Calculated properties

[r²SCAN] PdNi2CuIn6 intermetallic [Pm]: mean distance from the Cu site to its 11 nearest neighbours = 2.816 Å
[r²SCAN] Mg4Zr4CuPd7 [Cm]: mean distance from the Cu site to its 11 nearest neighbours = 2.796 Å